Computed values

1. the reaction CCO* → C2* + O* on Ir(100): RPBE//rev-vdW-DF2 (remark: not checked against measurements) Δ$_{r}$E for separately adsorbed species 1.27 eV